[DD-r2SCAN] 4H-silicon carbide (P6₃mc, #186), silicon-site chromium, lowest-energy structure taken separately for each charge (remark: not checked against measurements): relaxation volume ΔV_rel of the 0 charge state = 3.0 Å³, dE_f/dε for biaxial strain in the (001) plane, tension positive, q = 0 = -92 meV/%, strain derivative of the defect formation energy under uniaxial tension along [100], charge state 0 = -37 meV/%
[DD-r2SCAN] silicon, interstitial nitrogen atom neighboring an interstitial carbon atom, lowest-energy structure taken separately for each charge: relaxation volume of the defect with charge -1, electron chemical potential at the VBM = 15.4 Å³, ΔV_rel (q = -1, EF = EC) = 18.1 Å³, (dE_f/dε_∥)_min over orientations, (001) biaxial strain, tension positive, q = -1, EF = E_VBM = -227 meV/%, max. slope of formation energy vs. (001) biaxial tensile strain across orientational variants of the defect, q = -1, EF = VBM = 93 meV/%, minimum ∂E_form/∂ε over orientations, uniaxial tension along [110] with lateral relaxation, charge state -1, Fermi level at Ev = -178 meV/%, max. dE_f/dε over orientations (uniaxial stress ∥ [110], tensile ε > 0, q = -1, EF = E_VBM) = 55 meV/%